short-circuited Al(001)/PbZr0.5Ti0.5O3(001)/Al(001) capacitor with a tetragonal P4mm film, 16 cation planes thick, ending in (Zr,Ti)O2 below and PbO above, ordered alloy, fcc Al strained to fit the film, abrupt single-domain model, polarized toward the top interface, at the interface that the polarization points away from | r²SCAN+rVV10 (remark: not checked against measurements; an electrode reconstructed) | areal density of contacts from the film's Ti to the electrode's Al 12.6 per nm² | shortest length of contacts from the film's Ti to the electrode's Al 3.00 Å | mean length of contacts from the film's Ti to the electrode's Al 3.06 Å